First-principles data

Mo2S2SeTe (Pm) / rVV10 / electron band mass 0.71 m_e